Calculated properties

Within WC, Sr2AgO2Br (R-3m, No. 166) is found to have a cell volume per atom of 22.8 Å³ per atom.
Within PBEsol, a (100)-oriented surface of Zr3FeCu (C2/m, No. 12) (11.8 Å film) is found to have a DOS within ~0.2 eV of E_F of 0.981 states/eV per atom.
Within v2-sregTM, LaAg2Zn10 (P-1, No. 2) (remark: doubtful) is found to have a DOS within ~0.4 eV of E_F of 0.379 states/eV per atom.
An isolated sheet of HgPH3 (P21/m, No. 11) (1 layer) was studied in HSE06, where its E_vac − E_VBM equals 5.91 eV.